{"formula": "InGaZnO4 (amorphous)", "case": "O atom (bonded to 2 In and 1 Ga; 3.42 Å from the defect) at an O vacancy holding two H (charge 0; as two H on metals; the missing O was bonded to 1 In and 2 Ga; nearest metals Ga at 2.0 Å, Ga at 2.0 Å, In at 2.4 Å, Zn at 2.9 Å and Zn at 3.0 Å)", "xc": "r²SCAN", "remark": "such values missed their lab check; a learned potential made the glass", "NQCC C_Q for ¹⁷O [MHz]": 3.84, "EFG asymmetry parameter η": 0.59}